Ga4As3SCl (Pmn2_1), temperature: 300, bands: hse06, carriers: electrons, doping: 19; strained cells' levels (r2SCAN, without spin-orbit coupling); conduction-band deformation potential 4.1 eV
TaAg3Te4 (P-43m), temperature: 300, bands: hse06, carriers: electrons, doping: 19; strained cells' levels (r2SCAN, without spin-orbit coupling); conduction-band deformation potential 2.2 eV
ZnAs2N4 (Fd-3m), temperature: 300, bands: hse06, carriers: electrons, doping: 19; strained cells' levels (r2SCAN, without spin-orbit coupling); conduction-band deformation potential 11.50 eV
zinc-blende CdS (F-43m); strained cells' levels (r2SCAN, without spin-orbit coupling); conduction-band deformation potential 3.9 eV